DFT results

Task: estimate the r²SCAN result for In-site-doped InSb (F-43m) with 4.5×10²⁰ Ge atoms per cm³ (3.12% of that sublattice) (periodic array of neutral dopants, at the undoped r2SCAN+rVV10 lattice, no spin-orbit coupling) (remark: not checked against measurements; the doped cell's gap is inverted).
Answer: shift of the valence band edge on doping (aligned at the host's cores) -0.032 eV, spectral weight kept by the valence band edge 99 %, share of the valence band edge on Ge 0.3 %, shift of the conduction band edge on doping (aligned at the host's cores) -0.228 eV, spectral weight kept by the conduction band edge 78 % and share of the conduction band edge on Ge 5.3 %

Task: estimate the r²SCAN result for CdTe (F-43m) with As on 1.56% of the Te sites (2.3×10²⁰ cm⁻³) (periodic array of neutral dopants, at the undoped r2SCAN+rVV10 lattice, no spin-orbit coupling) (remark: not checked against measurements).
Answer: shift of the valence band edge on doping (aligned at the host's cores) 0.053 eV, spectral weight kept by the valence band edge 91 %, share of the valence band edge on As 4.5 %, shift of the conduction band edge on doping (aligned at the host's cores) 0.010 eV, spectral weight kept by the conduction band edge 100 % and share of the conduction band edge on As 0.7 %

Q: What does TASK on r²SCAN geometries give for N-site-doped GaN (P63mc, [Sn]/([Sn]+[N]) = 6.25%, N_Sn = 2.7×10²¹ cm⁻³) (periodic array of neutral dopants, at the undoped r2SCAN lattice, no spin-orbit coupling) (remark: not checked against measurements)?
A: The shift of the valence band edge on doping (aligned at the host's cores) is -0.134 eV, the spectral weight kept by the valence band edge is 63 %, the share of the valence band edge on Sn is 0.4 %, the spin splitting of the valence band edge (minority minus majority) is 0.008 eV, the shift of the conduction band edge on doping (aligned at the host's cores) is -0.157 eV and the spectral weight kept by the conduction band edge is 73 %.

Q: What does LAK on r²SCAN+rVV10 geometries give for 2H-MoSe$_2$ (space group P63/mmc) with Fe replacing 4.17% of the Mo atoms (6.7×10²⁰ cm⁻³) (bulk layered crystal, periodic array of neutral dopants, at the undoped r2SCAN+rVV10 lattice, site symmetry mm2, no spin-orbit coupling) (remark: not checked against measurements; another form is close in energy, and other methods may prefer it)?
A: The shift of the valence band edge on doping (aligned at the host's cores) is 0.024 eV, the spectral weight kept by the valence band edge is 67 %, the share of the valence band edge on Fe is 6.1 %, the spin splitting of the valence band edge (minority minus majority) is -0.040 eV, the shift of the conduction band edge on doping (aligned at the host's cores) is 0.007 eV and the spectral weight kept by the conduction band edge is 82 %.

Task: estimate the HSE06 on r²SCAN geometries result for crystalline InGaZnO$_4$ (R3m) at a substitutional Mn doping level of 1.4×10²¹/cm³ (Ga-site fraction 11.1%) (crystal with Ga and Zn in separate layers, periodic array of neutral dopants, at the undoped r2SCAN lattice, no spin-orbit coupling) (remark: not checked against measurements).
Answer: shift of the valence band edge on doping (aligned at the host's cores) 0.019 eV, spectral weight kept by the valence band edge 84 %, share of the valence band edge on Mn 4.0 %, spin splitting of the valence band edge (minority minus majority) -0.088 eV, shift of the conduction band edge on doping (aligned at the host's cores) 0.098 eV and spectral weight kept by the conduction band edge 98 %

Task: estimate the TASK on r²SCAN geometries result for antimony-doped α-Ga$_2$O$_3$ (R-3c), 3.12% Ga-site substitution, 1.3×10²¹ cm⁻³ (periodic array of neutral dopants, at the undoped r2SCAN lattice, no spin-orbit coupling) (remark: not checked against measurements).
Answer: shift of the valence band edge on doping (aligned at the host's cores) -0.011 eV, spectral weight kept by the valence band edge 95 % and share of the valence band edge on Sb 0.6 %

Task: estimate the HSE06 on r²SCAN geometries result for the Ia-3 phase of In$_2$O$_3$ in which selenium substitutes for 4.17% of the oxygen atoms (1.9×10²¹ dopants per cm³) (periodic array of neutral dopants, at the undoped r2SCAN lattice, no spin-orbit coupling) (remark: not checked against measurements).
Answer: shift of the valence band edge on doping (aligned at the host's cores) -0.055 eV, spectral weight kept by the valence band edge 85 %, share of the valence band edge on Se 0.4 %, shift of the conduction band edge on doping (aligned at the host's cores) 0.162 eV, spectral weight kept by the conduction band edge 94 % and share of the conduction band edge on Se 3.0 %

Task: estimate the TASK on r²SCAN geometries result for InGaZnO$_4$ (R3m) with [Ge_Zn] = 4.9×10²⁰ cm⁻³ (4% of all Zn sites) (crystal with Ga and Zn in separate layers, periodic array of neutral dopants, at the undoped r2SCAN lattice, no spin-orbit coupling) (remark: not checked against measurements).
Answer: shift of the valence band edge on doping (aligned at the host's cores) -0.030 eV, spectral weight kept by the valence band edge 85 %, share of the valence band edge on Ge 0.0 %, shift of the conduction band edge on doping (aligned at the host's cores) -0.111 eV, spectral weight kept by the conduction band edge 98 % and share of the conduction band edge on Ge 1.1 %

Task: estimate the r²SCAN result for the 4H polytype of SiC (P6₃mc) in which tellurium occupies 1.56% of the carbon sites (7.6×10²⁰ dopants per cm³) (periodic array of neutral dopants, site beside 4 Si (hexagonal), at the undoped r2SCAN lattice, site symmetry m, no spin-orbit coupling) (remark: not checked against measurements; another form is close in energy, and other methods may prefer it).
Answer: shift of the valence band edge on doping (aligned at the host's cores) 0.128 eV, spectral weight kept by the valence band edge 69 %, share of the valence band edge on Te 12 %, shift of the conduction band edge on doping (aligned at the host's cores) -0.040 eV, spectral weight kept by the conduction band edge 74 % and share of the conduction band edge on Te 2.5 %

Task: estimate the TASK on r²SCAN geometries result for indium-doped α-Ga$_2$O$_3$ (R-3c), 6.25% Ga-site substitution, 2.6×10²¹ cm⁻³ (periodic array of neutral dopants, at the undoped r2SCAN lattice, no spin-orbit coupling) (remark: not checked against measurements).
Answer: shift of the valence band edge on doping (aligned at the host's cores) -0.010 eV, spectral weight kept by the valence band edge 97 %, share of the valence band edge on In 2.5 %, shift of the conduction band edge on doping (aligned at the host's cores) 0.004 eV, spectral weight kept by the conduction band edge 99 % and share of the conduction band edge on In 4.6 %

Q: What does LAK on r²SCAN geometries give for GaAlAs$_2$:C (P-4m2, 12.5% of Al sites, [C] = 1.4×10²¹ cm⁻³) (ordered alloy, periodic array of neutral dopants, at the undoped r2SCAN lattice, no spin-orbit coupling) (remark: not checked against measurements)?
A: The shift of the valence band edge on doping (aligned at the host's cores) is 0.019 eV, the spectral weight kept by the valence band edge is 95 %, the share of the valence band edge on C is 1.3 %, the spin splitting of the valence band edge (minority minus majority) is 0.031 eV, the shift of the conduction band edge on doping (aligned at the host's cores) is -0.105 eV and the spectral weight kept by the conduction band edge is 88 %.

Q: What does TASK on r²SCAN geometries give for heavily S-doped 4H-SiC (P6_3mc) with 6.25% substitution on the C sublattice (3.0×10²¹ cm⁻³) (periodic array of neutral dopants, site beside 4 Si (hexagonal), at the undoped r2SCAN lattice, site symmetry 3m, no spin-orbit coupling) (remark: not checked against measurements; the structure may be peculiar to so small a cell; another form is close in energy, and other methods may prefer it)?
A: The shift of the valence band edge on doping (aligned at the host's cores) is -0.104 eV, the spectral weight kept by the valence band edge is 97 % and the share of the valence band edge on S is 12 %.

Q: What does LAK on r²SCAN geometries give for BP (F-43m) with Ge on 1.56% of the P sites (6.7×10²⁰ cm⁻³) (periodic array of neutral dopants, at the undoped r2SCAN lattice, no spin-orbit coupling) (remark: not checked against measurements)?
A: The shift of the valence band edge on doping (aligned at the host's cores) is 0.144 eV, the spectral weight kept by the valence band edge is 89 %, the share of the valence band edge on Ge is 5.0 %, the shift of the conduction band edge on doping (aligned at the host's cores) is 0.039 eV, the spectral weight kept by the conduction band edge is 99 % and the share of the conduction band edge on Ge is 0.4 %.

Q: What does HSE06 on r²SCAN geometries give for BP (F-43m) with a substitutional carbon concentration of 2.7×10²¹ cm⁻³ (6.25% of the boron sublattice) (periodic array of neutral dopants, at the undoped r2SCAN lattice, no spin-orbit coupling) (remark: not checked against measurements)?
A: The shift of the valence band edge on doping (aligned at the host's cores) is -0.143 eV, the spectral weight kept by the valence band edge is 97 %, the share of the valence band edge on C is 2.2 %, the shift of the conduction band edge on doping (aligned at the host's cores) is -0.271 eV, the spectral weight kept by the conduction band edge is 89 % and the share of the conduction band edge on C is 6.6 %.

Q: What does LAK on r²SCAN geometries give for Sn_Ti-doped cubic SrTiO$_3$ (Pm-3m) at 3.7% Ti-site occupancy (6.2×10^20 cm^-3) (periodic array of neutral dopants, at the undoped r2SCAN lattice, no spin-orbit coupling) (remark: not checked against measurements; forms that distort the whole host were lower)?
A: The shift of the valence band edge on doping (aligned at the host's cores) is -0.015 eV, the spectral weight kept by the valence band edge is 100 %, the share of the valence band edge on Sn is 0.0 %, the shift of the conduction band edge on doping (aligned at the host's cores) is 0.028 eV, the spectral weight kept by the conduction band edge is 82 % and the share of the conduction band edge on Sn is 0.0 %.

Q: What does HSE06 on r²SCAN geometries give for cubic SrTiO$_3$ (Pm-3m) doped with Ge on 6.25% of the Ti sites (1.0×10²¹ cm⁻³) (periodic array of neutral dopants, at the undoped r2SCAN lattice, no spin-orbit coupling) (remark: not checked against measurements)?
A: The shift of the valence band edge on doping (aligned at the host's cores) is 0.010 eV, the spectral weight kept by the valence band edge is 100 %, the share of the valence band edge on Ge is 0.0 %, the shift of the conduction band edge on doping (aligned at the host's cores) is 0.049 eV, the spectral weight kept by the conduction band edge is 83 % and the share of the conduction band edge on Ge is 0.0 %.

Task: estimate the TASK on r²SCAN geometries result for InSb (F-43m) with Ca on 3.12% of the In sites (4.5×10²⁰ cm⁻³) (periodic array of neutral dopants, at the undoped r2SCAN+rVV10 lattice, no spin-orbit coupling) (remark: not checked against measurements).
Answer: shift of the valence band edge on doping (aligned at the host's cores) 0.020 eV, spectral weight kept by the valence band edge 97 %, share of the valence band edge on Ca 1.2 %, shift of the conduction band edge on doping (aligned at the host's cores) 0.115 eV, spectral weight kept by the conduction band edge 89 % and share of the conduction band edge on Ca 0.1 %

Q: What does LAK on r²SCAN geometries give for ZnSe (F-43m) with Li on 1.56% of the Zn sites (3.4×10²⁰ cm⁻³) (periodic array of neutral dopants, at the undoped r2SCAN lattice, no spin-orbit coupling) (remark: not checked against measurements)?
A: The shift of the valence band edge on doping (aligned at the host's cores) is 0.035 eV, the spectral weight kept by the valence band edge is 97 %, the share of the valence band edge on Li is 0.3 %, the shift of the conduction band edge on doping (aligned at the host's cores) is 0.049 eV, the spectral weight kept by the conduction band edge is 98 % and the share of the conduction band edge on Li is 0.1 %.

Q: What does HSE06 on r²SCAN geometries give for In-site-doped InP (F-43m) with 6.1×10²⁰ Tl atoms per cm³ (3.12% of that sublattice) (periodic array of neutral dopants, at the undoped r2SCAN+rVV10 lattice, no spin-orbit coupling) (remark: not checked against measurements)?
A: The shift of the valence band edge on doping (aligned at the host's cores) is 0.015 eV, the spectral weight kept by the valence band edge is 100 %, the share of the valence band edge on Tl is 1.0 %, the shift of the conduction band edge on doping (aligned at the host's cores) is -0.044 eV, the spectral weight kept by the conduction band edge is 98 % and the share of the conduction band edge on Tl is 3.2 %.

Q: What does HSE06 on r²SCAN geometries give for Bi-doped diamond (Fd-3m) with [Bi] = 1.4×10²¹ cm⁻³ (0.781 at.% on C sites) (periodic array of neutral dopants, at the undoped r2SCAN lattice, no spin-orbit coupling) (remark: not checked against measurements; its carriers are neither clearly free nor bound)?
A: The shift of the valence band edge on doping (aligned at the host's cores) is 0.188 eV, the spectral weight kept by the valence band edge is 78 %, the share of the valence band edge on Bi is 7.9 %, the shift of the conduction band edge on doping (aligned at the host's cores) is -0.153 eV, the spectral weight kept by the conduction band edge is 90 % and the share of the conduction band edge on Bi is 9.7 %.

Task: estimate the r²SCAN on r²SCAN+rVV10 geometries result for 2H-WSe$_2$ (space group P63/mmc) with F replacing 1% of the Se atoms (3.2×10²⁰ cm⁻³) (bulk layered crystal, periodic array of neutral dopants, at the undoped r2SCAN+rVV10 lattice, site symmetry m, no spin-orbit coupling) (remark: not checked against measurements; another form is close in energy, and other methods may prefer it).
Answer: shift of the valence band edge on doping (aligned at the host's cores) -0.001 eV, spectral weight kept by the valence band edge 99 %, share of the valence band edge on F 0.1 %, spin splitting of the valence band edge (minority minus majority) 0.008 eV, shift of the conduction band edge on doping (aligned at the host's cores) 0.002 eV and spectral weight kept by the conduction band edge 94 %

Task: estimate the LAK on r²SCAN geometries result for AlP (F-43m) with Mg on 6.25% of the Al sites (1.5×10²¹ cm⁻³) (periodic array of neutral dopants, at the undoped r2SCAN lattice, no spin-orbit coupling) (remark: not checked against measurements).
Answer: shift of the valence band edge on doping (aligned at the host's cores) 0.129 eV, spectral weight kept by the valence band edge 89 %, share of the valence band edge on Mg 1.3 %, shift of the conduction band edge on doping (aligned at the host's cores) 0.091 eV, spectral weight kept by the conduction band edge 99 % and share of the conduction band edge on Mg 1.0 %

Q: What does TASK on r²SCAN geometries give for 3C-SiC:V (F-43m, [V] = 3.0×10²¹ cm⁻³, 6.25% of Si sites) (periodic array of neutral dopants, at the undoped r2SCAN lattice, site symmetry -42m, no spin-orbit coupling) (remark: not checked against measurements; another form is close in energy, and other methods may prefer it)?
A: The shift of the valence band edge on doping (aligned at the host's cores) is -0.234 eV, the spectral weight kept by the valence band edge is 86 %, the share of the valence band edge on V is 4.5 %, the spin splitting of the valence band edge (minority minus majority) is 0.021 eV, the shift of the conduction band edge on doping (aligned at the host's cores) is -0.003 eV and the spectral weight kept by the conduction band edge is 80 %.

Q: What does TASK on r²SCAN geometries give for As-site-doped BAs (F-43m) with 5.7×10²⁰ Te atoms per cm³ (1.56% of that sublattice) (periodic array of neutral dopants, at the undoped r2SCAN lattice, no spin-orbit coupling) (remark: not checked against measurements)?
A: The shift of the valence band edge on doping (aligned at the host's cores) is -0.028 eV, the spectral weight kept by the valence band edge is 100 %, the share of the valence band edge on Te is 0.9 %, the shift of the conduction band edge on doping (aligned at the host's cores) is -0.064 eV, the spectral weight kept by the conduction band edge is 99 % and the share of the conduction band edge on Te is 4.4 %.

Task: estimate the TASK on r²SCAN geometries result for P63mc GaN containing 2.7×10²¹ cm⁻³ of Pb_Ga substitutional defects (6.25% of Ga sites) (neutral dopants on a regular lattice, r2SCAN cell of the dopant-free crystal, SOC off) (remark: not checked against measurements; its carriers are neither clearly free nor bound).
Answer: shift of the valence band edge on doping (aligned at the host's cores) 0.024 eV, spectral weight kept by the valence band edge 86 %, share of the valence band edge on Pb 2.6 % and spin splitting of the valence band edge (minority minus majority) 0.095 eV

Task: estimate the HSE06 on r²SCAN geometries result for Pmc21 MgZnO$_2$ doped with 1.3×10^21 cm^-3 Ce on Zn sites (6.25% substitution) (ordered alloy, periodic array of neutral dopants, at the undoped r2SCAN lattice, no spin-orbit coupling) (remark: not checked against measurements).
Answer: shift of the valence band edge on doping (aligned at the host's cores) -0.050 eV, spectral weight kept by the valence band edge 89 %, share of the valence band edge on Ce 0.1 %, shift of the conduction band edge on doping (aligned at the host's cores) -0.113 eV, spectral weight kept by the conduction band edge 93 % and share of the conduction band edge on Ce 2.3 %

Q: What does LAK on r²SCAN geometries give for W_Ti-doped cubic SrTiO$_3$ (Pm-3m) at 3.7% Ti-site occupancy (6.2×10^20 cm^-3) (periodic array of neutral dopants, at the undoped r2SCAN lattice, no spin-orbit coupling) (remark: not checked against measurements)?
A: The shift of the valence band edge on doping (aligned at the host's cores) is -0.073 eV, the spectral weight kept by the valence band edge is 99 %, the share of the valence band edge on W is 0.0 %, the shift of the conduction band edge on doping (aligned at the host's cores) is -0.047 eV, the spectral weight kept by the conduction band edge is 70 % and the share of the conduction band edge on W is 14 %.

Q: What does TASK on r²SCAN geometries give for cubic SrTiO$_3$ (Pm-3m) doped with Ce on 6.25% of the Sr sites (1.0×10²¹ cm⁻³) (periodic array of neutral dopants, at the undoped r2SCAN lattice, no spin-orbit coupling) (remark: not checked against measurements; forms that distort the whole host were lower)?
A: The shift of the valence band edge on doping (aligned at the host's cores) is -0.068 eV, the spectral weight kept by the valence band edge is 99 %, the share of the valence band edge on Ce is 0.4 %, the spin splitting of the valence band edge (minority minus majority) is 0.000 eV, the shift of the conduction band edge on doping (aligned at the host's cores) is 0.069 eV and the spectral weight kept by the conduction band edge is 100 %.

Q: What does r²SCAN give for Si3Ge (P-4m2) with Te on 3.12% of the Ge sites (3.8×10²⁰ cm⁻³) (ordered alloy, periodic array of neutral dopants, at the undoped r2SCAN lattice, no spin-orbit coupling) (remark: not checked against measurements)?
A: The shift of the valence band edge on doping (aligned at the host's cores) is -0.041 eV, the spectral weight kept by the valence band edge is 98 %, the share of the valence band edge on Te is 1.1 %, the shift of the conduction band edge on doping (aligned at the host's cores) is -0.244 eV, the spectral weight kept by the conduction band edge is 72 % and the share of the conduction band edge on Te is 10 %.

Task: estimate the LAK on r²SCAN+rVV10 geometries result for 2H-WSe$_2$ (space group P63/mmc) with Sb replacing 2.08% of the Se atoms (6.7×10²⁰ cm⁻³) (bulk layered crystal, periodic array of neutral dopants, at the undoped r2SCAN+rVV10 lattice, no spin-orbit coupling) (remark: not checked against measurements).
Answer: shift of the valence band edge on doping (aligned at the host's cores) 0.070 eV, spectral weight kept by the valence band edge 96 %, share of the valence band edge on Sb 3.2 %, shift of the conduction band edge on doping (aligned at the host's cores) 0.020 eV, spectral weight kept by the conduction band edge 98 % and share of the conduction band edge on Sb 0.5 %

Q: What does LAK on r²SCAN geometries give for crystalline InGaZnO$_4$ (R3m) at a substitutional As doping level of 1.4×10²¹/cm³ (Ga-site fraction 11.1%) (crystal with Ga and Zn in separate layers, periodic array of neutral dopants, at the undoped r2SCAN lattice, site symmetry m, no spin-orbit coupling) (remark: not checked against measurements; another form is close in energy, and other methods may prefer it)?
A: The shift of the valence band edge on doping (aligned at the host's cores) is -0.010 eV, the spectral weight kept by the valence band edge is 99 % and the share of the valence band edge on As is 0.1 %.

Q: What does HSE06 on r²SCAN geometries give for Te_P-doped InAlP$_2$ (P-4m2) at 3.12% site fraction, 6.8×10²⁰ Te/cm³ (ordered alloy, periodic array of neutral dopants, at the undoped r2SCAN lattice, no spin-orbit coupling) (remark: not checked against measurements)?
A: The shift of the valence band edge on doping (aligned at the host's cores) is -0.038 eV, the spectral weight kept by the valence band edge is 99 %, the share of the valence band edge on Te is 3.2 %, the shift of the conduction band edge on doping (aligned at the host's cores) is -0.098 eV, the spectral weight kept by the conduction band edge is 93 % and the share of the conduction band edge on Te is 1.7 %.